First-principles data

With LAK ΔSCF on r2SCAN geometries, we obtain for a Zn atom (neighbours O at 1.89, 1.95, 1.96 and 2.06 Å; nearest metal Zn at 2.74 Å) in amorphous InZnO_x (In/Zn = 1/5) (quenched structure 3, no defects) (remark: not checked against measurements; a learned potential made the glass) a Zn 2p core-level binding energy shift relative to the Zn average in the defect-free film of -0.14 eV.
Calculations on La- and Ta-codoped o-Hf0.5Zr0.5O2 (Pca2₁), La at 6.25% and Ta at 6.25% of the cation sublattice (0% biaxially strained (001) film, disorder represented by a single Hf14Zr14La2Ta2O64 SQS, concerted polarization flip along the tetragonal pathway) with LDA (remark: not checked against measurements) yield a relative energy of the reversed state (initial state = 0, dopants not redistributed) of -7.3 meV per formula unit and a Ps along c (ΔP/2) of 53.4 μC/cm².
With LAK with a full core hole on r2SCAN geometries, we obtain for an O atom (neighbours Ga at 1.87 Å (which has 4 O), Ga at 1.89 Å (4 O), Ga at 2.15 Å (5 O)) in amorphous GaZnO_x (Ga/Zn = 2/1) (defect-free, melt-quenched sample 5, broadened by 1 eV, energy scale aligned to the experimental peak of ZnO) (remark: not checked against measurements; a learned potential made the glass) a maximum cross-section σ_max of the 1st of 2 O K-edge absorption peaks of 1.16 Mb and a cross section at the 2nd of 2 maxima in the O K-edge NEXAFS of 0.88 Mb.
Calculations on an Al–N defect pair (Al_Hf–N_O) in hafnium zirconate (HfZrO4) (space group Pc, no. 7) (polar orthorhombic phase, Hf and Zr in alternate (001) planes, charge -1, spin 1/2, on the O site with 2 Hf and 1 Zr at a mean 2.11 Å, about C1 symmetry, nucleus: Al with 5 O at 1.91 to 2.06 Å and 1 N at 1.97 Å, part of the defect, 1.97 Å from the atom with the most spin) with HSE06 (remark: this charge is never the stable one) yield a ²⁷Al nuclear quadrupole coupling constant (NQCC) of -5.94 MHz, an asymmetry parameter η of 0.51, a site spin magnetisation (Voronoi-cell integration) of -0.004 electrons, a s-projected spin magnetization within the atom's PAW sphere of -0.004 electrons, a p-orbital spin population in the atom's PAW sphere of -0.004 electrons and a d-orbital spin population in the atom's PAW sphere of 0.001 electrons.
Calculations on Ir incorporated on the Al sublattice in alpha-aluminum(III) oxide (space group R-3c, no. 167) (charge +3, spin 3/2, about C3 symmetry, nucleus: Ir with 6 O at 1.87 to 1.94 Å, part of the defect and with the most spin) with PBEsol on HSE06 geometries (remark: transition-metal guests' couplings missed their lab check; the orbital term is left out, and may be large; the isotropic part lacks core polarization) yield an anisotropic ¹⁹³Ir hyperfine constant b (A∥ = a + 2b) of 0.27 MHz.
With HSE06-D3(BJ)//r2SCAN+rVV10 with a ωB97M-V cluster correction, we obtain for the etch step (*O)3SiF + HCl(g) + H2O(g) → (*O)2SiClF + *OH + H2O(g) (HCl breaking the Si-O back bond, with H2O as the proton's relay) on hydroxylated α-cristobalite SiO2(101) (4.9 OH/nm², single silanols) (periodic slab with a lateral area of 1.63 nm²) (remark: r2SCAN+rVV10 missed its lab check on barriers; a higher saddle may lie on the way) a ΔE‡ measured from the separated reactants of 0.69 eV and an activation energy of the reverse reaction starting from the adsorbed products of 0.40 eV.
With r2SCAN+rVV10, we obtain for In_3 cluster on the bare WC(0001) surface with W as the outermost layer (most stable isomer lying flat on the surface) a minimum In-In interatomic distance in the cluster of 3.04 Å, a nearest-neighbor distance to a surface W atom of 2.81 Å, a qB(cluster) of 0.19 e, a net spin magnetization of the cluster by Hirshfeld partitioning of 0.0 Bohr magnetons and an adhesion energy from a single-point free-cluster reference at the supported geometry (positive if bound) of 7.19 eV.
Calculations on the removal of one surface atom as Rh(g) on Br-covered Rh(100) at a coverage of 0.9 Br atoms/nm², starting from the clean surface (lateral cell area of 1.15 nm²) with RPBE//r2SCAN+rVV10 (remark: not checked against measurements; an upper bound) yield an energy required for removal at the least strongly held site found, any ligands being taken from the surface of 5.35 eV.
Calculations on a Li–F defect pair (Li_Ga–F_i) in gallium mononitride (GaN) (total spin moment of 0 μB in the +1 charge state and 1 μB in the 0 charge state) with DD-r2SCAN (remark: the same atoms are lower as another defect; the spin is unsure; may be a broken-symmetry spin state; from an extrapolated curve; such barriers missed their lab check, and real ones can be far lower) yield a classical hole capture barrier at charge 0 from the configuration coordinate diagram of 0.01 eV and a Marcus barrier for hole capture in charge state 0 of 0.01 eV.
Calculations on a C atom (in C7H11HfN; bonded to 3 H and N; one of 2 alike) of the adsorbed product of the step O-H* + O-Hf(C5H5)(NMe2)2* → (O)2Hf(C5H5)(NMe2)* + HNMe2 (earlier: HfCp(NMe2)3 binds at O-H and loses NMe2 as HNMe2) on hydroxylated m-ZrO2(001) at a bridging OH coverage of 7.5 nm⁻² (0.93 nm⁻² coverage) with r2SCAN+rVV10 (remark: the product may have lower forms) yield a C-H bond length (min) of 1.09 Å, a distance from C to its farthest bonded H neighbor of 1.10 Å, a r(C-N) of 1.47 Å and a vertical distance above the highest heavy atom of the adsorbate-free surface of 2.2 Å.
With HSE06, we obtain for Mg incorporated on the C sublattice in 3C-carborundum (space group F-43m, no. 216) (uncharged defect, magnesium relaxed away from the ideal site, effectively an interstitial with an adjacent vacancy) (remark: from a small supercell, whose images affect the defect strongly) a smallest eigenvalue of the on-site force-constant matrix of Mg of 14.7 eV/Å², an intermediate principal on-site spring constant k_mid of magnesium of 21.9 eV/Å² and an on-site IFC of Mg (stiffest axis) of 21.9 eV/Å².
With r2SCAN+rVV10//rev-vdW-DF2, we obtain for the elementary step PH3* → PH2* + H* on the Al/Cu-terminated θ-CuAl2(101) surface (remark: not checked against measurements) a reaction energy at infinite separation of the adsorbed species of -0.61 eV.
Calculations on Pd-substituted tetragonal WSi2(112) (Si-terminated, one Si → Pd, site depth 0.5 Å) with RPBE on rescaled rev-vdW-DF2 geometries (remark: the same calculation in rev-vdW-DF2 missed its lab check on pure metals) yield a reaction energy ΔE for host + Pd(s) → Pd-substituted host + Si(s) of -0.45 eV and a segregation energy E_seg with respect to the same type of site at a depth of 4.4 Å (negative if this site is favoured) of -2.42 eV.
With r2SCAN+rVV10, we obtain for single Zr atom on free-standing graphene with a C monovacancy whose 3 edge atoms are substituted by N (at the minimum-energy position) an atom-to-midplane distance of the sheet of 1.27 Å, a net Bader charge of Zr of 1.93 e, a shortest zirconium–nitrogen distance of 2.07 Å and a shortest zirconium–carbon distance of 2.34 Å.
Calculations on the etch step (*Ge)2(*GeH)Ge• + CF4(g) → (*Ge)2(*GeH)GeF + CF3(g) (the dangling bond taking F from CF4) on Ge(100)-(2×1):H with one H per dimer atom (periodic slab with a lateral area of 1.28 nm²) with r2SCAN+rVV10 (remark: this method missed its lab check on barriers; semilocal DFT tends to lower or remove radicals' barriers) yield a barrier height ΔE‡ above the adsorbed pre-reaction complex of 1.54 eV, a ΔE‡ measured from the separated reactants of 1.35 eV, an activation energy of the reverse reaction starting from the adsorbed products of 0.85 eV and an overall activation energy (maximum energy rise from any state to any later state, desorption included) of 1.54 eV.
Calculations on an Al–Y defect pair (Al_Ge–Y_Ge) in hexagonal germanium(IV) oxide (in the q = 0 charge state) with r²SCAN yield a net atomic charge from Bader analysis for one O atom 3.1 Å from the center of the defect of -1.43 e, a net atomic charge from Bader analysis for one O atom 3.2 Å from the center of the defect of -1.43 e, an O QTAIM charge (single atom, 3.8 Å from the defect centre, lower-valued of 2 site types there) of -1.41 e, a Bader charge on a single O atom at 3.8 Å from the defect centre, the higher of 2 distinct values there of -1.26 e, an O QTAIM charge (single atom, 3.9 Å from the defect centre, lower-valued of 2 site types there) of -1.31 e and a Bader charge on a single O atom at 3.9 Å from the defect centre, the higher of 2 distinct values there of -1.24 e.